DFT results

## α-quartz SiO2(0001) slab at a geminal hydroxyl coverage of 9.7 OH/nm², etch step (*O)SiF3 + H2S(g) → *OH + SiF3(SH)(g) (H2S breaking the last Si-O back bond; once the site has reacted with 1 HF), 1.44 nm² cell
HSE06-D3(BJ)//r2SCAN+rVV10 results
remark: not checked against measurements
adsorption energy before reaction (negative if bound): -0.45 eV
reaction energy (from the separated reactants to the separated products): 0.58 eV
reaction energy (from the separated reactants to the adsorbed products, before desorption): 0.20 eV
desorption energy of the gaseous product: 0.38 eV

## monoclinic ZrO2(-111) ALD starting surface with 4.5 bridging hydroxyls (OH) per nm², reaction O-Zr(C5H5)(NMe2)2* + H2O → O-Zr(C5H5)(NMe2)(OH)* + HNMe2 (co-reactant's ligand exchange; following O-H* + ZrCp(NMe2)3 → O-Zr(C5H5)(NMe2)2* + HNMe2; the grafted Zr is bonded to two O of the surface), 1.33 nm² cell
RPBE//r2SCAN+rVV10 results
remark: not checked against measurements
adsorption energy before reaction (negative if bound): -0.46 eV
reaction energy (from the separated reactants to the separated products): -1.66 eV
reaction energy (from the separated reactants to the adsorbed products, before desorption): 0.14 eV

## Si0.5Ge0.5(100), with OH on each dimer's Si and H on its Ge, on alternate sides of the row, reaction O-H* + SiMe3(NMe2) → O-SiMe3* + HNMe2 (first ligand exchange), 1.22 nm² cell
r2SCAN+rVV10 results
remark: not checked against measurements; one random arrangement of the alloy
adsorption energy before reaction (negative if bound): -0.83 eV
reaction energy (from the separated reactants to the separated products): -1.01 eV
reaction energy (from the separated reactants to the separated products, at the best site found): -1.09 eV
reaction energy (from the separated reactants to the adsorbed products, before desorption): -1.34 eV
desorption energy of the gaseous product: 0.32 eV

## H-covered AlN(0001), reaction Mg(C5H5)2(g) + H* → MgC5H5* + C5H6(g) (exchange with a surface group; the molecule's C atom bonds to the surface group's H atom, and the rest of the molecule stays on the surface) at a surface Al atom, H on three top atoms in four, 1.00 nm² cell
HSE06-D3(BJ)//r2SCAN+rVV10 results
remark: not checked against measurements
adsorption energy before reaction (negative if bound): -1.96 eV

## fluorine-terminated rutile SnO2(110) at 9.3 F nm⁻², ligand transfer F* + SiCl4 → Cl* + SiFCl3, which hands Cl to a top Sn atom (originally bonded to 5 O and 1 F), 1.29 nm² cell
HSE06-D3(BJ)//r2SCAN+rVV10 results
remark: not checked against measurements; sensitive to the slab's thickness
adsorption energy before reaction (negative if bound): -0.53 eV
reaction energy (from the separated reactants to the separated products): -0.81 eV
reaction energy (from the separated reactants to the adsorbed products, before desorption): -1.30 eV
desorption energy of the gaseous product: 0.49 eV

## Ge(110):H (1 H per top Ge), etch step (*Ge)(*GeH)2GeH + HF(g) → (*GeH)2GeHF + *GeH (HF breaking the Ge-Ge back bond), 1.36 nm² cell
r2SCAN+rVV10 results
remark: not checked against measurements
adsorption energy before reaction (negative if bound): -0.15 eV
reaction energy (from the separated reactants to the product): 0.20 eV

## bare Si(001)-2×1 surface, reaction Si3H8(g) → Si2H5* + SiH3* (dissociative adsorption; the two halves go to facing atoms of two dimer rows) at whichever two nearby dimer atoms give the lowest path (bare Si and bare Si), 2.36 nm² cell
r2SCAN+rVV10 results
remark: not checked against measurements
adsorption energy before reaction (negative if bound): -0.78 eV
reaction energy (from the separated reactants to the product, at the best site found): -2.81 eV

## CaF2(111), ligand transfer F* + Si(CH3)4 → CH3* + SiF(CH3)3, which hands CH3 to a top Ca atom (originally bonded to 7 F), 1.52 nm² cell
r2SCAN+rVV10 results
remark: not checked against measurements
adsorption energy before reaction (negative if bound): -0.35 eV
reaction energy (from the separated reactants to the separated products): 1.51 eV
reaction energy (from the separated reactants to the adsorbed products, before desorption): 0.99 eV
desorption energy of the gaseous product: 0.52 eV

## diamond(111), with one H on each top C atom, etch step (*C)3CH + H2O(g) → (*C)3C(OH) + H2(g) (H2O replacing H), 0.88 nm² cell
r2SCAN+rVV10 results
remark: not checked against measurements
adsorption energy before reaction (negative if bound): -0.13 eV
reaction energy (from the separated reactants to the separated products): 0.83 eV
reaction energy (from the separated reactants to the adsorbed products, before desorption): 0.77 eV
desorption energy of the gaseous product: 0.06 eV

## bare monoclinic HfO2(-111), ligand transfer O* + TiF4 → O-TiF3* + F*, which hands F to a top Hf atom (originally bonded to 6 O), 1.31 nm² cell
RPBE//r2SCAN+rVV10 results
remark: not checked against measurements
adsorption energy before reaction (negative if bound): -0.90 eV
reaction energy (from the separated reactants to the product): -0.89 eV
reaction energy (from the separated reactants to the product, at the best site found): -0.80 eV

## hydroxyl-covered α-Al2O3(0001) surface bearing 15.3 bridging OH groups nm⁻², reaction (O)2AlEt* + H2O → (O)2Al(OH)* + C2H6 (co-reactant's ligand exchange; following O-H* + AlEt3 → O-AlEt2* + C2H6 and then O-H* + O-AlEt2* → (O)2AlEt* + C2H6; the grafted Al is bonded to one Al, two O and one OH of the surface), 1.37 nm² cell
rev-vdW-DF2//r2SCAN+rVV10 results
remark: not checked against measurements
adsorption energy before reaction (negative if bound): -0.64 eV
reaction energy (from the separated reactants to the separated products): -0.92 eV
reaction energy (from the separated reactants to the separated products, at the best site found): -1.40 eV
reaction energy (from the separated reactants to the adsorbed products, before desorption): -1.17 eV
desorption energy of the gaseous product: 0.24 eV

## clean AlAs (110), reaction PH3(g) → PH2* + H* (dissociative adsorption; PH2 goes to the Al atom and H to the As atom) at two bonded surface atoms (bare Al and bare As), 1.36 nm² cell
rev-vdW-DF2//r2SCAN+rVV10 results
remark: not checked against measurements
adsorption energy before reaction (negative if bound): -0.88 eV
reaction energy (from the separated reactants to the product): -0.55 eV

## β-Si3N4(0001) with 6.0 NH2 and 6.0 NH per nm², reaction N-Hf(NEtMe)3* + N2H4 → N-Hf(NEtMe)2(NHNH2)* + HNEtMe (co-reactant's ligand exchange; following N-H* + Hf(NEtMe)4 → N-Hf(NEtMe)3* + HNEtMe; the grafted Hf is bonded to one NH and one NH2 of the surface), 1.50 nm² cell
ωB97M-V//r2SCAN+rVV10 results
remark: not checked against measurements
adsorption energy before reaction (negative if bound): -0.76 eV
reaction energy (from the separated reactants to the separated products): -0.11 eV
reaction energy (from the separated reactants to the separated products, at the best site found): -0.40 eV
reaction energy (from the separated reactants to the adsorbed products, before desorption): -0.31 eV
desorption energy of the gaseous product: 0.21 eV

## otherwise H-covered 4H-SiC(0001) with bilayer steps, reaction SiCl2(g) → SiCl2* (addition to dangling bonds; the Si atom bridges the two sites) at two neighbouring atoms of a step's edge (bare C and bare C), 2.62 nm² cell
HSE06-D3(BJ)//r2SCAN+rVV10 results
remark: not checked against measurements; one of the step's bonds has already formed; other bonds change too
adsorption energy before reaction (negative if bound): -2.73 eV

## H/GaN(0001), with the reaction site excluded from the H coverage, reaction NH3(g) + C2H5* → NH2* + C2H6(g) (exchange with a surface group; the molecule's H atom bonds to the surface group's C atom, and the rest of the molecule stays on the surface) at a surface Ga atom, H on three top atoms in four, a neighbouring Ga bears H, 1.05 nm² cell
HSE06-D3(BJ)//r2SCAN+rVV10 results
remark: not checked against measurements
adsorption energy before reaction (negative if bound): -1.93 eV
reaction energy (from the separated reactants to the separated products): -0.58 eV
reaction energy (from the separated reactants to the adsorbed products, before desorption): -1.09 eV
desorption energy of the gaseous product: 0.51 eV

## clean (010)-oriented α-MoO3 slab, etch step ClF3(g) → ClF2 (on 1 O) + F (on 1 Mo) (ClF3 breaking its Cl-F bond), 1.29 nm² cell
RPBE//r2SCAN+rVV10 results
remark: not checked against measurements; the slab may be too thin
adsorption energy before reaction (negative if bound): 0.31 eV
reaction energy (from the separated reactants to the product): 0.84 eV